Computed values

[PBEsol+SOC] Cr4N3 (I4/mmm) (remark: doubtful): total magnetic moment per atom = 0.2 μ_B/atom
[vdW-DF2] MnCr3Se8 (R-3m): total magnetic moment per atom = 0.8 μ_B/atom
[r2SCAN] Zn4Co5Ta (P4/mmm), lattice fixed to that of TaPd5Zn4: total magnetic moment per atom = 0.7 μ_B/atom
[PBEsol] Co2Pd3Fe (Pmm2), -0.5% uniaxial strain along [001]: total magnetic moment per atom = 1.3 μ_B/atom
[rVV10] CoGa2S4 (cobalt thiogallate) (P-3m1): total magnetic moment per atom = 0.1 μ_B/atom
[PBEsol] Tl6Co5Mn (Cmmm): total magnetic moment per atom = 0.6 μ_B/atom
[PBEsol] FeMn2Ba3O9 (P3m1): total magnetic moment per atom = 0.3 μ_B/atom
[HSE06] TiMoWO9 (P4mm): total magnetic moment per atom = 0.2 μ_B/atom